DFT results

| Formula | Space group | Case | Functional | Result |
|---|---|---|---|---|
| Lu4 Sb1 Se3 | I4/mmm, #139 | - | HSEsol | electronic density of states near the Fermi level (within about 0.2 eV) 0.349 states/eV per atom |
| Ba1 Fe1 La1 Mg2 | P4/mmm, #123 | +2% isotropic strain within the (001) plane | r²SCAN | electronic density of states near the Fermi level (within about 0.2 eV) 0.852 states/eV per atom; strain energy per atom 4.080 meV atom⁻¹; mean biaxial stress (tension positive) 1.186 GPa |
| MoPd4 | I4/m | - | GGA-PBEsol | electronic density of states near the Fermi level (within about 0.2 eV) 0.816 states/eV per atom |
| Pt1 S4 Ta1 | P2/m, #10 | - | v2-sregTM | electronic density of states near the Fermi level (within about 0.2 eV) 0.544 states/eV per atom |
| Mo1 N1 | F$\bar{4}$3m, #216 | - | GGA-PBEsol | electronic density of states near the Fermi level (within about 0.2 eV) 1.029 states/eV per atom; avg. Fermi velocity v$_{F}$ 3.891 10⁵ m/s; relative total energy (P63/mmc phase taken as zero) 410.4 meV atom⁻¹ |
| Co2 Cu3 Ni1 Sn2 | Pm, #6 | +1% strain along [001], no Poisson relaxation | r²SCAN | electronic density of states near the Fermi level (within about 0.2 eV) 0.540 states/eV per atom; spin polarisation in the vicinity of the Fermi level -29.23 %; maximum site-projected spin moment 1.623 Bohr magnetons |
| Au1 Mg1 P1 | P6$_{3}$/mmc, #194 | pressure: 12 GPa | vdW-DF2 | electronic density of states near the Fermi level (within about 0.2 eV) 0.182 states/eV per atom |
| TiRh | P4/mmm | - | HSE | electronic density of states near the Fermi level (within about 0.2 eV) 0.735 states/eV per atom; avg. Fermi velocity v$_{F}$ 5.661 10⁵ m/s |